First-principles data

crystal & space group & system & theory & remark & result \\
\hline
tetragonal intermetallic CaTaIr & P4/nmm & lattice fixed to that of CaHfIr & rev-vdW-DF2 & - & density of electronic states g(E) within roughly 0.2 eV on either side of the Fermi level 0.642 states/eV per atom \\
tetragonal magnesium lanthanum ruthenium germanide MgLaRu2Ge2 & P4mm & - & rev-vdW-DF2 & - & density of electronic states g(E) within roughly 0.2 eV on either side of the Fermi level 0.436 states/eV per atom \\
cubic intermetallic MoNi2 & Fd-3m & lattice fixed to that of NbNi2 & DFT-HSE06 & - & density of electronic states g(E) within roughly 0.2 eV on either side of the Fermi level 0.474 states/eV per atom; DOS spin polarization near E_F -17.79 %; largest atomic spin magnetic moment 0.930 μ_B \\
orthorhombic scandium zirconium nitride Sc2ZrN3 & Immm & -1.5% uniaxial deformation along [010], cell otherwise fixed & LAK & - & density of electronic states g(E) within roughly 0.2 eV on either side of the Fermi level 0.182 states/eV per atom \\
tetragonal intermetallic Ti2CuAl & P4/mmm & - & r2SCAN+rVV10 & - & density of electronic states g(E) within roughly 0.2 eV on either side of the Fermi level 1.137 states/eV per atom; average v_F 3.041 10⁵ m/s \\
hexagonal niobium arsenide (NbAs) & P-6m2 & - & vdW-DF-cx & - & density of electronic states g(E) within roughly 0.2 eV on either side of the Fermi level 0.197 states/eV per atom; average v_F 3.311 10⁵ m/s \\
orthorhombic ordered Ti0.5Zr0.5B & Amm2 & - & rev-vdW-DF2 & - & density of electronic states g(E) within roughly 0.2 eV on either side of the Fermi level 0.705 states/eV per atom; average v_F 3.140 10⁵ m/s \\
BaLiMg2 & P4/mmm & - & DFT-r2SCAN & - & density of electronic states g(E) within roughly 0.2 eV on either side of the Fermi level 0.960 states/eV per atom; average v_F 3.956 10⁵ m/s \\
HfZn2 & P6/mmm & - & DFT-r2SCAN & - & density of electronic states g(E) within roughly 0.2 eV on either side of the Fermi level 0.556 states/eV per atom; average v_F 5.106 10⁵ m/s; intraband plasma frequency ω_p (isotropic average) 4.845 eV; intraband plasma frequency ω_p (E ∥ ab) 4.686 eV; intraband plasma energy for polarisation parallel to the c axis 5.150 eV; orientation-averaged ρλ product 11.24 10⁻¹⁶ Ω m² \\
hexagonal scandium monoselenide (ScSe) & P-6m2 & - & vdW-DF-cx & - & density of electronic states g(E) within roughly 0.2 eV on either side of the Fermi level 1.382 states/eV per atom; average v_F 2.275 10⁵ m/s; ΔE relative to P63/mmc 103.4 meV atom⁻¹ \\
tetragonal intermetallic LaAu2Cd2 & I4/mmm & lattice fixed to that of LaAu2Ag2 & DFT-r2SCAN & - & density of electronic states g(E) within roughly 0.2 eV on either side of the Fermi level 0.435 states/eV per atom; intraband plasma frequency ω_p (isotropic average) 5.864 eV; intraband plasma frequency ω_p (E ∥ ab) 6.247 eV; intraband plasma energy for polarisation parallel to the c axis 5.011 eV; orientation-averaged ρλ product 12.13 10⁻¹⁶ Ω m²; ab-plane ρ × λ 11.01 10⁻¹⁶ Ω m² \\
tetragonal ordered ScAl0.5Ga0.5 & P4/mmm & - & r2SCAN+rVV10 & - & density of electronic states g(E) within roughly 0.2 eV on either side of the Fermi level 0.392 states/eV per atom; average v_F 4.342 10⁵ m/s \\
tetragonal intermetallic Ti3Mo2Co & P4/mmm & - & PBEsol+SOC & - & density of electronic states g(E) within roughly 0.2 eV on either side of the Fermi level 1.144 states/eV per atom; largest atomic spin magnetic moment 0.489 μ_B; max. abs. orbital moment on a single atom 0.027 μ_B \\
tetragonal intermetallic Pt8Pd & I4/mmm & - & DFT-PBEsol & - & density of electronic states g(E) within roughly 0.2 eV on either side of the Fermi level 1.812 states/eV per atom; isotropic shear modulus μ (Hill approximation) 66.07 GPa; VRH-averaged elastic modulus E 183.8 GPa; second-order elastic constant C11 378.9 GPa; second-order elastic constant C12 217.1 GPa; second-order elastic constant C13 246.0 GPa \\
monoclinic ordered PbGe0.75Sn0.25 & Cm & - & v2-sregTM & - & density of electronic states g(E) within roughly 0.2 eV on either side of the Fermi level 0.489 states/eV per atom \\
rhombohedral Sn2TiS3Se3 & R3 & - & DFT-PBEsol & - & density of electronic states g(E) within roughly 0.2 eV on either side of the Fermi level 0.213 states/eV per atom \\
trigonal MoVS2Se2 & P3m1 & external pressure of 3 GPa & r2SCAN+D3(BJ) & - & density of electronic states g(E) within roughly 0.2 eV on either side of the Fermi level 0.159 states/eV per atom; DOS spin polarization near E_F -62.14 %; largest atomic spin magnetic moment 0.936 μ_B \\
monoclinic intermetallic MoW5 & C2/m & - & DFT-r2SCAN & - & density of electronic states g(E) within roughly 0.2 eV on either side of the Fermi level 0.425 states/eV per atom \\
Cs2MoBr6 & Fm-3m & - & AM05 & - & density of electronic states g(E) within roughly 0.2 eV on either side of the Fermi level 0.668 states/eV per atom; DOS spin polarization near E_F 100 %; largest atomic spin magnetic moment 1.614 μ_B \\
PdPtBr6 & R-3 & on the lattice of NiPtBr6 & vdW-DF-cx & doubtful: a missing or small moment may come from starting with too little spin, or none & density of electronic states g(E) within roughly 0.2 eV on either side of the Fermi level 0.790 states/eV per atom \\
ZrRuZn2 & P4/mmm & - & DFT-PBEsol & - & density of electronic states g(E) within roughly 0.2 eV on either side of the Fermi level 0.581 states/eV per atom; average v_F 4.841 10⁵ m/s; isotropic shear modulus μ (Hill approximation) 41.26 GPa; VRH-averaged elastic modulus E 113.5 GPa; second-order elastic constant C11 198.4 GPa; second-order elastic constant C12 177.0 GPa \\
tetragonal intermetallic Nb2Pt & I4/mcm & - & DFT-r2SCAN & - & density of electronic states g(E) within roughly 0.2 eV on either side of the Fermi level 0.861 states/eV per atom; intraband plasma frequency ω_p (isotropic average) 3.556 eV; intraband plasma frequency ω_p (E ∥ ab) 3.437 eV; intraband plasma energy for polarisation parallel to the c axis 3.783 eV; orientation-averaged ρλ product 13.60 10⁻¹⁶ Ω m²; ab-plane ρ × λ 14.41 10⁻¹⁶ Ω m² \\
orthorhombic ordered Zr0.5Ti0.5NbN2 & Pmmm & lattice fixed to that of ZrTiV2N4 & MVS & - & density of electronic states g(E) within roughly 0.2 eV on either side of the Fermi level 0.401 states/eV per atom \\
orthorhombic intermetallic CaMgAuAl & Cmc2_1 & - & DFT-r2SCAN & - & density of electronic states g(E) within roughly 0.2 eV on either side of the Fermi level 0.404 states/eV per atom \\
α-Sr2VO4 & - & biaxially strained by +1% in the (001) plane & r2SCAN+SOC & - & density of electronic states g(E) within roughly 0.2 eV on either side of the Fermi level 0.329 states/eV per atom; largest atomic spin magnetic moment 0.993 μ_B; max. abs. orbital moment on a single atom 0.029 μ_B \\
tetragonal intermetallic Sc3Au2Zn & P4/mmm & - & DFT-PBEsol & - & density of electronic states g(E) within roughly 0.2 eV on either side of the Fermi level 0.798 states/eV per atom; isotropic shear modulus μ (Hill approximation) 39.92 GPa; VRH-averaged elastic modulus E 106.0 GPa; second-order elastic constant C11 134.5 GPa; second-order elastic constant C12 88.73 GPa; second-order elastic constant C13 89.04 GPa \\
tetragonal intermetallic Au5Ag & P4/mmm & - & HSE12s & - & density of electronic states g(E) within roughly 0.2 eV on either side of the Fermi level 0.245 states/eV per atom \\
cubic intermetallic TaPdCu4 & F-43m & - & DFT-HSE06 & - & density of electronic states g(E) within roughly 0.2 eV on either side of the Fermi level 0.422 states/eV per atom \\
cubic yttrium germanide YGe3 & Pm-3m & - & DFT-r2SCAN & - & density of electronic states g(E) within roughly 0.2 eV on either side of the Fermi level 0.491 states/eV per atom; intraband plasma frequency ω_p (isotropic average) 8.635 eV; orientation-averaged ρλ product 7.439 10⁻¹⁶ Ω m² \\
HfZr2MoN4 & P3m1 & - & DFT (LDA) & - & density of electronic states g(E) within roughly 0.2 eV on either side of the Fermi level 0.544 states/eV per atom \\
rhombohedral CdZn4O2Te3 & R3m & - & DFT-HSE06 & - & density of electronic states g(E) within roughly 0.2 eV on either side of the Fermi level 0.057 states/eV per atom \\
trigonal ordered Hf0.5Zr0.5Se1.5Te0.5 & P3m1 & [1-100] axis strained uniaxially by -2.25% & MVS & - & density of electronic states g(E) within roughly 0.2 eV on either side of the Fermi level 0.113 states/eV per atom \\